DFT results

| compound | system | functional | remark | stable charge with the Fermi level at the VBM of amorphous HfO2 [e] | stable charge with the Fermi level at the CBM of amorphous HfO2 [e] |
|---|---|---|---|---|---|
| near-interfacial O_i defect in an a-HfO$_{2}$/a-Al$_{2}$O$_{3}$ stack | 1.9 Å from interface 1 in the amorphous Al$_{2}$O$_{3}$ layer, with 1 Al and 2 Hf nearest neighbors at charge +2 versus 2 Al and 1 Hf at charge -2 | HSE06 | one site in one model; shallow levels aren't counted; the defect moves or rebonds away from this site; its depth differs with its charge | 2 | -2 |
| near-interfacial O_i defect in an a-HfO$_{2}$/a-SiO$_{2}$ stack | 2.1 Å from interface 2 in the amorphous HfO$_{2}$ layer, with 1 Hf and 1 Si nearest neighbors at charge 0 versus 2 Hf and 1 Si at charge -2 | HSE06 | one site in one model; shallow levels aren't counted; the defect moves or rebonds away from this site; its depth differs with its charge | 0.00 | -2 |